Computed values

According to phonons at Γ and the response to a field (r2SCAN+rVV10), monoclinic PSe (space group P2₁/c) (temperature: 300, carriers: electrons, doping: 19) has an εs (AMSET input) of 6.9 and an effective PO phonon energy ħω_PO of 28 meV.